{"formula": "the gas-phase reaction CH2CCHNH2 → CHCCHNH + H2", "xc": "transition-state theory on ωB97M-V//PBE0-D3(BJ) with Lindemann falloff", "remark": "this method missed its lab check on main-group rates", "log10 k(T, p) in s⁻¹ for T = 300 °C, p = 100 Pa, bath gas N2": -15.4}
{"formula": "Co atom inserted into amorphous ZrSiO4", "case": "average of the lowest-energy sites of the cells", "xc": "HSE06 on r²SCAN geometries", "remark": "not checked against measurements; a learned potential made the glass; this method may prefer other sites; charge or spin leaves the guest in some cells", "acceptor ionization energy (0/-1) [eV]": 5.02}
{"formula": "monoclinic gallia", "case": "(Fe_Ga–Mg_Ga) defect complex, charge 0, spin 2, on the Ga site with 6 O at a mean 2.00 Å and the Ga site with 6 O at a mean 2.00 Å, about C1 symmetry, nucleus: Fe with 6 O at 1.79 to 2.10 Å, part of the defect and with the most spin", "xc": "PBEsol on HSE06 geometries", "remark": "transition-metal guests' couplings missed their lab check; the orbital term is left out, and may be large", "A_iso(⁵⁷Fe) [MHz]": -14.4, "iron-57 axial hyperfine constant (A∥ − A_iso)/2 [MHz]": 3.66}
{"formula": "N_i point defect near the SiO2-on-Si3N4 interface", "case": "1.2 Å from interface 1 in a-SiO2, bonded to 1 N for q = +3 and to 3 Si for q = -3, E_F at the VBM of a-Si3N4, relative to N2 molecules", "xc": "r2SCAN", "remark": "one site in one model; includes a wider rearrangement of the stack; the defect moves or rebonds away from this site; not converged with the cell's size; not checked against measurements", "formation energy (q = -3) [eV]": 7.54}
{"formula": "clean AlAs(110) slab", "case": "reaction Te (adatom) + As (top layer) → Te (top layer) + As (adatom) (incorporation of an adatom), periodic cell with a 1.36 nm² cross section", "xc": "r²SCAN+rVV10", "remark": "its k-points omit Γ, so the gap may be too wide", "highest occupied level of the slab (with Te as an adatom, relative to vacuum) [eV]": -5.63, "lowest unoccupied level of the slab (with Te as an adatom, relative to vacuum) [eV]": -3.97, "highest occupied level of the slab (with Te in the top layer, and the As atom that it displaced as an adatom nearby, relative to vacuum) [eV]": -5.45, "lowest unoccupied level of the slab (with Te in the top layer, and the As atom that it displaced as an adatom nearby, relative to vacuum) [eV]": -3.98}
{"formula": "reaction RuCl4* + H* → RuCl3* + HCl* on Ru/Si-terminated CsCl-type RuSi(110) precovered with 12.3 H per nm²", "case": "simulation cell of 0.97 nm² in the surface plane", "xc": "r²SCAN+rVV10//rev-vdW-DF2", "remark": "the same calculation in rev-vdW-DF2 missed its lab check on clean surfaces' barriers; the surface itself rearranges; the layer rearranges into a higher form than its reference, and a lower one may exist", "activation energy relative to the separately adsorbed reactants [eV]": 0.64}
{"formula": "β-Ga2O3 (C2/m) with Re on 8.33% of the Ga sites (3.2×10²¹ cm⁻³)", "case": "periodic array of neutral dopants, site beside 6 O, at the undoped r2SCAN lattice, no spin-orbit coupling", "xc": "LAK on r²SCAN geometries", "remark": "not checked against measurements; dopant states pin the Fermi level, so the carrier count is an estimate", "theoretical centroid of the lowest majority-spin in-gap impurity band above the VBM [eV]": 2.52, "theoretical minimum energy of the lowest spin-majority impurity band in the band gap, measured from the valence band maximum [eV]": 2.34, "theoretical lowest majority-spin in-gap IB top above the VBM [eV]": 2.67, "occupancy of the lowest majority-spin impurity band in the band gap [%]": 100, "Re character of the lowest majority spin in-gap impurity band [%]": 75, "weight on atoms neighboring Re of the lowest majority-spin impurity band in the band gap [%]": 17}
{"formula": "Ruddlesden-Popper Ba5Hf4O13", "case": "stress-free, space group I4/mmm, the ideal Ruddlesden-Popper cell's axes a ≤ b", "xc": "PBEsol", "remark": "the same calculation in r2SCAN+rVV10 missed its lab check; its symmetry isn't settled", "polar soft-mode frequency ω_SM along a [1/cm]": 99, "b-axis soft-mode frequency [1/cm]": 99, "soft-mode frequency (E ∥ c) [1/cm]": 112, "ratio of the soft-mode dielectric strength to the ionic permittivity along a": 0.46, "soft-mode dielectric strength normalised to the sum over all polar phonons (E ∥ b)": 0.46, "soft-mode dielectric strength normalised to the sum over all polar phonons (E ∥ c)": 0.34}